DFT (PBEsol) predicts that the band of the bend of CH bonded to two C and Hf (mixed with the C-C stretch of CH bonded to two C and Hf; the highest in wavenumber of 6 such; 4 modes per cell) at the reacting site after the step O-H* + HfCp2Me2 → O-Hf(C5H5)2Me* + CH4 on α-cristobalite SiO2(101) surface with 4.9 single silanol groups per nm² (1.6 nm² cell) (remark: not checked against measurements; the product may have lower forms) has an integrated IR absorption intensity per cell, polarised along the surface normal of 3.4 km/mol.